Crystal	Case	Method	Remark	q_IAO(C) in the ground state [e]
nitrided SiO2/4H-SiC (polar faces)	C atom (bonded to 2 H at 1.08 to 1.10 Å and 2 Si at 1.94 to 1.98 Å; bonded to the added H; 0.7 Å into the amorphous SiO2 from the interface at the Si face (0001) of 4H-SiC) at interstitial H (charge 0; spin moment 1 μB; 1.1 Å into the amorphous SiO2 from the interface at the Si face (0001) of 4H-SiC) in a stack	HSE06	one small model of the interface	-0.81